Computed values

With r2SCAN+rVV10, we obtain for the etch step (*N)2(*NH)Si(OCH3) + HCl(g) → (*N)2SiCl(OCH3)···*NH2 (HCl adding across the Si-N back bond (to *NH)) on (0001) surface of β-Si₃N₄ terminated by NH₂ (6.0 nm⁻²) and NH (6.0 nm⁻²) (simulation box with 1.50 nm² in-plane area) (remark: a proton is already shared or passed in the adsorbed state) a zero-point correction to the adsorption energy before reaction of 0.14 eV.
Calculations on the etch step (*Si)2(*SiH)SiH + H2O2(g) → (*Si)(*SiH)SiH(OH) + *Si(OH) (H2O2 breaking the Si-Si back bond; doped with P; P in place of a subsurface Si, two bonds from the site) on H-terminated Si(100)-(2×1) (one H per dimer atom) (simulation box with 1.18 nm² in-plane area) with r2SCAN+rVV10 (remark: a state is metallic, and so sensitive to the k-mesh) yield a zero-point correction to the adsorption energy before reaction of 0.04 eV.